Simulation summary

Within DFT (r2SCAN), TaSi2 (space group P3_212) is found to have a DOS within ~0.4 eV of EF of 0.285 states/eV per atom.
Within DFT (PBE), Pb substituting for Sb in NbGeSb (space group P4/nmm) (1 in 8) is found to have a DOS within ~0.4 eV of EF of 0.269 states/eV per atom.
Within WC, MgNi (space group Pm-3m) is found to have a DOS within ~0.4 eV of EF of 0.482 states/eV per atom.
A B dopant on a N site (B_N) (site 1 of 3) in Ti6CN5 (space group P-1) (sublattice concentration 1/10) was studied in DFT (r2SCAN), where its DOS within ~0.4 eV of EF equals 0.351 states/eV per atom.
A Cr dopant on a Co site (Cr_Co) in CoFeC2O6 (space group R-3) (sublattice concentration 1/4) was studied in DFT (LDA) (remark: doubtful), where its DOS within ~0.4 eV of EF equals 0.644 states/eV per atom and its spin polarisation in the vicinity of the Fermi level equals -91.42 %.
A Sc dopant on a Hf site (Sc_Hf) in MoSi2-type CuHf2 (sublattice concentration 1/18) was studied in DFT (PBE), where its DOS within ~0.4 eV of EF equals 0.605 states/eV per atom.
Within DFT (PBEsol), Fe6Ni2AsP3 (space group Pm) is found to have a DOS within ~0.4 eV of EF of 0.722 states/eV per atom, a spin polarisation in the vicinity of the Fermi level of -45.41 %, a largest local spin magnetic moment μ_spin of 1.645 μ_B and a formation energy referenced to the Pmn21 phases of Fe3NiP2 and Fe3NiAs2 of 4.118 meV per atom.
A W dopant on a Mo site (W_Mo) in MoHfN2 (space group P-6m2) (sublattice concentration 1/9) was studied in DFT (PBE), where its DOS within ~0.4 eV of EF equals 0.510 states/eV per atom.
Within r²SCAN+D3(BJ)-ATM, Pt3S2Se4 (space group P3m1) (remark: doubtful: it relaxed to a cell whose proportions differ from the given one's by over 8%) is found to have a DOS within ~0.4 eV of EF of 0.098 states/eV per atom.
Within DFT (PBE), WMoNb (space group P-3m1) is found to have a DOS within ~0.4 eV of EF of 0.542 states/eV per atom and a formation energy referenced to the P-3m1 phases of NbMo2 and NbW2 of -1.340 meV per atom.
PtIrMo6 (space group Pm-3) was studied in DFT (PBEsol), where its DOS within ~0.4 eV of EF equals 1.057 states/eV per atom.
A neutral Cu-on-Al antisite (next to 9 Al and 3 Cu) in CuAl3 (space group C2/m) (48-atom cell) was studied in DFT (PBEsol), where its DOS within ~0.4 eV of EF equals 0.341 states/eV per atom.
A neutral Zr vacancy (V_Zr) in ZrHfCN (space group P4/mmm) (calculated in a cell of 32 atoms) was studied in DFT (r2SCAN), where its DOS within ~0.4 eV of EF equals 0.203 states/eV per atom.
Within PBE+D3(BJ), a vanadium dopant on a W site in WNbSe4 (space group P-3m1) (sublattice concentration 1/6) (remark: doubtful) is found to have a DOS within ~0.4 eV of EF of 0.481 states/eV per atom.
Within DFT (PBE), NbCrP (space group Pnma) is found to have a DOS within ~0.4 eV of EF of 0.791 states/eV per atom, a spin polarisation in the vicinity of the Fermi level of 18.24 % and a largest local spin magnetic moment μ_spin of 1.222 μ_B.
Within WC, ordered Hf0.5Zr0.5NbO4 (space group Pm) (remark: doubtful) is found to have a DOS within ~0.4 eV of EF of 0.424 states/eV per atom.
Within DFT (PBEsol), a Fe dopant on a Rh site (Fe_Rh) in Al2CuRh (space group P4/mmm) (doped with 12.5% iron) is found to have a DOS within ~0.4 eV of EF of 0.357 states/eV per atom.
Within GFN1-xTB (tight binding), Sb substituting for Ti in a sheet of TiSe2 (under +3% of biaxial strain in its plane, 14.3% Sb) is found to have a DOS within ~0.4 eV of EF of 0.864 states/eV per atom.
A Sn dopant on an As site (Sn_As) (next to 6 Sb) in LaSb2As3 (space group Amm2) (+1.5% biaxial strain in the (10-10) plane (indexed on the ordered cell), 8.33% Sn doping) was studied in DFT (PBE), where its DOS within ~0.4 eV of EF equals 0.426 states/eV per atom.
Within DFT (LDA), MoVN2 (space group P6_3/mmc) is found to have a DOS within ~0.4 eV of EF of 0.412 states/eV per atom.
A Bi dopant on a Ge site (Bi_Ge) in PbSiGe2 (space group P-4m2) (sublattice concentration 1/16) was studied in DFT (r2SCAN), where its DOS within ~0.4 eV of EF equals 0.151 states/eV per atom.
MoW2N3 (space group P-6m2) was studied in DFT (PBEsol), where its DOS within ~0.4 eV of EF equals 0.518 states/eV per atom.
Within DFT (PBEsol), a neutral Ge vacancy (next to 6 Ni and 2 Si) in PdNi7Ge4Si4 (space group Pm) (32-atom cell) is found to have a DOS within ~0.4 eV of EF of 0.314 states/eV per atom.
B substituting for C (next to 5 Al) in Al4Hf2C5 (space group C2/m) (1 in 15) was studied in BLYP, where its DOS within ~0.4 eV of EF equals 0.201 states/eV per atom.